{"formula": "InGaZnO₄ with an amorphous structure", "case": "O atom (bonded to 1 In, 1 Ga and 2 Zn at 1.95 to 2.17 Å), defect-free, quenched sample 7", "xc": "r2SCAN", "remark": "such values missed their lab check; a learned potential made the glass", "¹⁷O QCC (C_Q) [MHz]": 1.78, "electric field gradient asymmetry parameter": 0.67}